r2SCAN meta-GGA predicts that a (001) film of Ta4Au (about 11 Å thick ({110} on the underlying cubic axes)) has a work function of 4.89 eV.
DFT (PBEsol) predicts that a film with its surfaces parallel to the (110) planes of CrMnAl2 (ca. 10 Å thick, outermost aluminum exchanged for gallium) (remark: doubtful) has a work function of 4.58 eV.
r2SCAN meta-GGA gives the (010) surface of Co2Pt6Ni (space group Fmmm) (16.8 Å film) a work function of 5.37 eV.
r2SCAN meta-GGA predicts that the (1 0 0) face of CaZn2Si2 (space group No. 139) (4.2 Å thick) has a work function of 3.56 eV.
r²SCAN+SOC predicts that the (0 0 1) face of AuSnSb (space group No. 198) (6.6 Å thick) (remark: doubtful: the cells may differ in a second way, such as a distortion that only some of them made, so their differences needn't come from the stated change) has a work function of 4.38 eV.
DFT-LDA predicts that the (1 1 0) face of Zr3Fe2Cu (space group No. 123) (8.8 Å thick) has a work function of 4.23 eV.
HSE06 hybrid DFT gives the (11-20) surface of SrMgPd2 (space group R-3m) (6.8 Å film) a work function of 3.38 eV.
PBEsol+SOC predicts that the (100) surface of UNi2P2 (space group I4/mmm) (3.7 Å film) has a work function of 4.64 eV.